At the r2SCAN molecular dynamics level, one impact of a neutral 5 eV H atom on pristine (-111) facet of m-HfO2 (incident along the normal, aimed at a point 0.1 Å from the highest Hf atom, on a line that passes 1.69 Å from O at the top and 0.10 Å from Hf 0.9 Å below the top, slab at 0 K, depths below the host's highest atom, negative above it) (remark: one trajectory, not a mean) shows a kinetic energy of the slab (at 0.3 fs) of 0.00 eV, a kinetic energy of the slab (at 2.3 fs) of 0.00 eV, a kinetic energy of the slab (at 4.3 fs) of 0.00 eV, a kinetic energy of the slab (at 6.3 fs) of 0.00 eV, a kinetic energy of the slab (at 9.2 fs) of 0.04 eV and a kinetic energy of the slab (at 10 fs) of 0.08 eV.
At the ωB97M-V/C-PCM//B3LYP-D4 level, HF2⁻-induced Si–Si bond breaking in water at a SiH(OH)-Si edge position of the H-passivated Si10 cage mimicking Si(100) (3 extra explicit H2O, [etchant] = 1 M, associative pathway) (remark: this method missed its lab check; the vibrations don't confirm a saddle) shows a Gibbs energy of the second transition state relative to the separated reactants (Si-Si breaks, 25 °C) of 49.8 kJ/mol.
According to HSE06, wurtzite AlN with 41.7% Y on the cation sublattice (fully relaxed, single Al28Y20N48 SQS) (remark: not checked against measurements) has a lattice constant a of 3.418 Å and a lattice constant c of 5.194 Å.
At the PBE0-D3(BJ)//ωB97X-D3(BJ) level, the gas-phase dissociative ionization e⁻ + SnMe3(OMe) → SnMe2(OMe)⁺ + CH3 + 2 e⁻ (remark: not checked against measurements) shows a thermochemical threshold energy at 0 K of 9.34 eV.
According to r2SCAN+rVV10, the reaction Ru(tmm)(CO)3 → Ru(tmm)(CO)2* + CO* (Ru(tmm)(CO)3 = tricarbonyl(trimethylenemethane)ruthenium) at a full inhibitor layer of methanethiol (bound by MeSH → CH3S* + ½ H2; 6.2 per nm²), less one molecule per cell, on bare TiN(100) slab (1.78 nm² supercell) (remark: not checked against measurements; other bonds change too) has a reaction energy (from the separated reactants to the adsorbed products) of 0.76 eV.
According to RPBE//rev-vdW-DF2, CH3C(O)CHC(CH2)O* → CH3C(O)CHCCH2* + O* on Al/Sc-terminated Al3Sc(111) (remark: not checked against measurements) has a reaction energy (each species adsorbed separately) of -1.26 eV.
At the r2SCAN-D4//ωB97X-D3(BJ) level, the gas-phase dissociative ionization e⁻ + CF3CH=CHF → CF3CCHF⁺ (rearranged) + H + 2 e⁻ (parent molecule: (E)-1,3,3,3-tetrafluoropropene) shows a thermochemical threshold energy at 0 K of 12.42 eV.
At the HSE06 on r2SCAN+rVV10 geometries level, a free-standing (111) slab of polar orthorhombic (Pca21) Hf0.5Zr0.5O2 with 2 cation layers (1 O²⁻ per 91 Å² in excess on the positive surface with an equal deficit on the negative surface, 1×2 cell, Hf and Zr occupying alternate planes, polar along c) (remark: not checked against measurements; it may have no barrier to the lower form; only metastable; the k-mesh can miss a band edge) shows an electron affinity (from the bulk band edge, polarization's positive face) of 2.42 eV and an electron affinity (from the bulk band edge, polarization's negative face) of 1.97 eV.
According to r2SCAN+rVV10//rev-vdW-DF2, the (101) surface of Mo5Si3 [I4/mcm] (outer planes as cut: Mo/MoSi/Mo/Si at depths of 0.0/0.1/0.2/0.5 Å, axes: 9.7 × 9.7 × 4.9 Å) (remark: not checked against measurements) has a work function of 4.2 eV.
At the ωB97M-V/C-PCM//B3LYP-D4 level, Si–O bond cleavage in Si(OSiH3)(OH)2-OSiH3 (a cluster model of SiO2) by HF in aqueous solution (1 further explicit water, etchant at 1 mol/L, associative path) (remark: this method missed its lab check) shows a Gibbs energy of the reactant complex relative to the separated reactants (25 °C) of 22.2 kJ/mol, a Gibbs energy of the first transition state relative to the separated reactants (Si-F forms and 2 H transfers, 25 °C) of 85.6 kJ/mol, a Gibbs energy of the first intermediate relative to the separated reactants (adduct, 25 °C) of 28.0 kJ/mol, a Gibbs energy of the second transition state relative to the separated reactants (2 H transfers, 25 °C) of 75.8 kJ/mol, a Gibbs energy of the second intermediate relative to the separated reactants (adduct, 25 °C) of 43.5 kJ/mol and a Gibbs energy of the product complex relative to the separated reactants (25 °C) of 13.6 kJ/mol.
According to ωB97M-V with measured sublimation enthalpies and rev-vdW-DF2's formation energy of the solid, the reaction TaBr5(g) + 9/2 SiH4(g) → TaSi2(s) + 5/2 SiBr2(g) + 9 H2(g) (remark: this method missed its lab check) has a reaction enthalpy at 298 K of 1.09 eV.
At the r²SCAN level, a Zn atom (neighbours O at 1.92, 1.93, 2.02 and 2.04 Å; nearest metal Ga at 2.88 Å; 2.36 Å from the defect) at interstitial H (charge 0; as H on metal; nearest metals Zn at 1.8 Å, Zn at 2.1 Å, Ga at 2.4 Å, Zn at 2.4 Å and Zn at 2.9 Å) in amorphous In-Ga-Zn oxide (In:Ga:Zn = 1:1:4) (remark: a learned potential made the glass; this form is never the stable one in HSE06) shows a net s spin on the atom (in its PAW sphere) of -0.003 electrons, a net p spin on the atom (in its PAW sphere) of -0.003 electrons and a net d spin on the atom (in its PAW sphere) of 0.004 electrons.
According to r2SCAN+rVV10, Re on Cu(110) in pseudomorphic registry has a biaxial misfit strain (positive if stretched) (against fcc (110) at the same volume per atom) of -8.2 %.
According to transition-state theory on ωB97M-V//r2SCAN+rVV10, HfCl4 adsorbed on a full inhibitor layer of methanesulfonic acid (bound by MeSO3H + NH2* → CH3SO3* + NH3; 3.4 per nm²), less one molecule per cell, on non-crystalline Si3N4 with 4.3 surface NH2 and 4.3 surface NH per square nanometer (1.16 nm² supercell) (remark: not checked against measurements; a better pose may have been missed; one patch of a glass that a learned potential made; the slab has a lower form; with estimated vibrations) has a Arrhenius activation energy of molecular desorption (250 °C) of 1.36 eV, a log10 of the rate constant of molecular desorption in s⁻¹ (150 °C) of 1.9, a log10 of the rate constant of molecular desorption in s⁻¹ (250 °C) of 5.1 and a log10 of the rate constant of molecular desorption in s⁻¹ (350 °C) of 7.2.
At the r2SCAN+rVV10 level, the etch step *MoF + *F → MoF2(g) (the Mo is an adatom, and takes F from the terrace) on Mo(110) with 3.6 F per nm² on its terrace (1.12 nm² cell) (remark: not checked against measurements) shows a reaction energy (to the adsorbed products, before desorption) of 0.25 eV and a reaction energy (to the adsorbed product in its lowest form found) of -0.17 eV.
At the scalar-relativistic PBE0 level, an isolated Lu⁰–Pt⁰ atom pair (lowest potential curve found, separated-atom asymptote set to zero) (remark: not checked against measurements) shows an interaction energy (0.45 Å apart) of 7336.6 eV, an interaction energy (0.5 Å apart) of 5157.7 eV, an interaction energy (0.6 Å apart) of 2607.9 eV, an interaction energy (0.7 Å apart) of 1411.6 eV, an interaction energy (0.8 Å apart) of 798.9 eV and an interaction energy (0.9 Å apart) of 464.3 eV.
According to RPBE//r2SCAN+rVV10, the etch step Cl2(g) → 2 Cl (each on 3 Cu) (Cl2 breaking its Cl-Cl bond) on (111)-oriented copper with a clean surface (0.88 nm² surface cell) (remark: not checked against measurements) has a reaction energy (from the separated reactants to the product) of -2.94 eV.
At the PBEsol on HSE06 geometries level, As replacing Si paired with Mg replacing Si (As_Si–Mg_Si) in α-quartz SiO2 [P3221] (charge 0, spin 1/2, about C1 symmetry, nucleus: Si with 4 O at 1.61 to 1.63 Å, 3.77 Å from the atom with the most spin) (remark: HSE06, which gave the structure, may spread the hole too far) shows a net spin on the atom (in its Voronoi cell) of 0.002 electrons.
According to PBE0-D3(BJ)//ωB97X-D3(BJ), the gas-phase dissociative ionization e⁻ + SiMe3Br → SiMe2Br + CH3⁺ + 2 e⁻ (remark: not checked against measurements) has a thermochemical threshold energy at 0 K of 13.77 eV.
At the transition-state theory on r2SCAN+rVV10 level, bis(ethylcyclopentadienyl)ruthenium adsorbed on a full inhibitor layer of 3-hexyne (bound by hexyne → C6H9* + ½ H2; 3.2 per nm²) on clean (0001) facet of Ru (1.57 nm² supercell) (remark: not checked against measurements; with estimated vibrations) shows a Arrhenius activation energy of molecular desorption (250 °C) of 0.66 eV, a log10 of the prefactor of molecular desorption in s⁻¹ (250 °C) of 18.2, a log10 of the rate constant of molecular desorption in s⁻¹ (150 °C) of 10.4, a log10 of the rate constant of molecular desorption in s⁻¹ (250 °C) of 11.9 and a log10 of the rate constant of molecular desorption in s⁻¹ (350 °C) of 12.9.
According to ωB97X-D3(BJ), gaseous TiF2Cl⁺ (singlet, cation of: chlorodifluorotitanium) has a Ti-F distance (center to ligand) of 1.694 Å, a Ti-Cl distance of 2.092 Å, a Cl-Ti-F angle of 113 degrees and a F-Ti-F angle of 114 degrees.
According to BEEF-vdW on rev-vdW-DF2 geometries, an ordered monolayer of the phosphonic acid C12H27O3P (R-PO(OH)2 → RPO3* + H2, R = dodecyl) on clean W(110) single-crystal surface (remark: not checked against measurements; a small difference, which magnifies errors) has a reaction energy per added molecule (on going from 3.54 to 4.04 per nm², negative if favourable) of -3.9 eV and a reaction energy per added molecule (on going from 4.04 to 4.72 per nm², negative if favourable) of -3.3 eV.
According to rev-vdW-DF2 with HSE06 band edges, Zr replacing Ta (Zr_Ta) in orthorhombic Ta3N5 (4c site, 6 nitrogen neighbours, average distance 2.08 Å, chemical potentials fixed at the pure-element values) (remark: not checked against measurements) has a formation energy with Fermi level in mid gap of -0.49 eV and a most stable charge with Fermi level in mid gap of -1 e.
According to PBEsol, the Σ29 symmetric tilt GB with boundary plane (423) and rotation axis [11-2] in face-centred cubic Al (remark: not checked against measurements) has a work of separation of 1.66 J/m².